{"compound": "carbon-doped oxide (SiCOH) with one CH3 for every three Si (amorphous Si30C10O55H30 model)", "system": "one CO2 molecule, at one cell's bottleneck, centred 2.33 Å from the nearest atom of the undisturbed glass, closest contact O to H 2.23 Å", "method": "r2SCAN+rVV10", "remark": "the glass is a bond-switching model", "hop distance over the barrier [Å]": 3.5, "largest net host-atom displacement for the hop across the barrier [Å]": 1.1, "migration energy Em for that individual jump from its shallower side, computed with coarser settings [eV]": 0.04, "diffusion barrier of that individual hop from its more stable site, with coarser settings [eV]": 0.30}
{"compound": "H-free amorphous silicon oxycarbide with 9 at.% C (Si42C10O64 model)", "system": "reaction Si-O + H2 → Si-H + H-O of one molecule with one Si-O bond, at one 1.63 Å bond picked as typical, with the attacked Si bonded to 4 O, and the leaving O to 2 Si at an angle of 134° to the bond", "method": "rev-vdW-DF2 on r2SCAN+rVV10 geometries", "remark": "the same calculation in r2SCAN+rVV10 missed its lab check on reaction energies; the glass is a bond-switching model", "ΔEr with respect to the isolated gas molecule and the empty glass host (exothermic if < 0) [eV]": 1.59}